Simulation summary

The (10-10) surface of hcp Al (space group P63/mmc) (9.8 Å film) was studied in PBE (remark: doubtful), where its density of states within about 0.2 eV of the Fermi level equals 0.505 states/eV per atom.
Within optB86b-vdW, Ni₂CeSiGe (space group I4mm) (remark: doubtful) is found to have a density of states within about 0.2 eV of the Fermi level of 1.395 states/eV per atom.
The (110) surface of B2 AgSc (space group Pm-3m) (14.4 Å film) was studied in PBEsol, where its density of states within about 0.2 eV of the Fermi level equals 1.018 states/eV per atom.
Within LDA, the Sn₂Cd₂Ni₃ (110) surface (space group C2/m) (slab thickness = 11.6 Å) is found to have a density of states within about 0.2 eV of the Fermi level of 0.657 states/eV per atom.